Calculations on Cd3Hg5S7Se (P3m1) with SG4 yield a volume per atom of 25.7 A^3/atom. With DD-RSH-CAM+SOC, we obtain for Sn$_4$Se$_5$S$_3$ (Pm) a computed electronic band gap of 1.45 eV. Calculations on FeRu3 (I4/mmm) with r²SCAN yield a density of states N(E) averaged over approximately E$_F$ ± 0.4 eV of 1.040 states/eV per atom, a maximum local spin moment of 2.929 μB and an orbital moment of the most magnetic element of 0.048 μB. With GGA-PBEsol, we obtain for SrSn$_3$Ti$_4$O$_{12}$ (Amm2) (under an applied pressure of 8 GPa) a hole effective mass m$_h$* harmonically averaged over directions of 0.533 mₑ.